RhAuCuZn [F-43m] was studied in PET-OMAD-S (machine-learned potential), where its volume equals 13.6 Å³ per atom.
Within HSE12s, Ba2Sr4Te5S [P-1] is found to have a volume of 37.8 Å³ per atom.